| compound | space group | method | shear modulus [GPa] | Young's modulus [GPa] | measured |
|---|---|---|---|---|---|
| Ge1 O30 W9 | P$\bar{1}$ | r2SCAN+U | 45 | 99 | - |
| Mn1 Sb3 Zr2 | P$\bar{4}$m2 | r²SCAN | 42 | 109 | - |
| Mn1 Rh1 Te1 | F$\bar{4}$3m | r²SCAN | 30 | 83 | - |
| C3 Ti2 V2 | C2/m | r²SCAN | 157 | 378 | - |
| Ge1 Mg6 Se8 | Fm$\bar{3}$m | r²SCAN | 39 | 95 | - |
| Zr15Co13Bi15 | Imm2 | r²SCAN | 63 | 161 | - |
| Ge1 In2 Te6 | C2/c | r2SCAN+rVV10 | 10 | 25 | - |
| Mg2 O7 V2 | C2/c | r²SCAN | 35 | 88 | - |
| O2 Si1 | P$\bar{1}$ | r²SCAN | 20 | 46 | O2 Si1 (amorphous): Young's modulus = 73.1 GPa (293 K); O2 Si1 (amorphous, fused silica): shear modulus = 31.2 GPa (listed as c44 of the isotropic solid) |
| CsNb4O10 | P21/c | r²SCAN | 21 | 54 | - |
| GdSI | Pmmn | r2SCAN+rVV10 | 14 | 34 | - |
| F1 O47 Si23 Tc1 | P1 | r²SCAN | 38 | 82 | - |
| CuAu2Al2 | P-3m1 | LDA | 32 | 87 | - |
| Mo6 Ni16 Si7 | Fm$\bar{3}$m | r²SCAN | 104 | 273 | - |
| Si1 W1 | Pnma | r²SCAN | 138 | 347 | - |
| Ca1 Mg1 O6 Ta1 Y1 | Pc | r²SCAN | 87 | 222 | - |